Simulation summary

amorphous Al₂O₃ surface with an OH density of 7.2 nm⁻², reaction [C4H9O3P]H* + MoOCl4 → [C4H9O3P]MoOCl3* + HCl at a full inhibitor layer of butylphosphonic acid (bound by BuPO3H2 + OH* → PC4H10O3* + H2O; 5.4 per nm²), less one molecule per cell,, 1.11 nm² cell, gas at 10 Pa by transition-state theory on r2SCAN+rVV10 (remark: not checked against measurements; a chelated product may be lower; one patch of a glass that a learned potential made; the reference layer relaxed to a lower form; the slab has a lower form; with estimated vibrations) -> log10 of the net rate per site in s⁻¹, ignoring competing reactions (250 °C) -3.1, log10 of the net rate per site in s⁻¹, ignoring competing reactions (400 °C) -2.6, log10 of the net rate per site in s⁻¹, ignoring competing reactions (550 °C) -2.2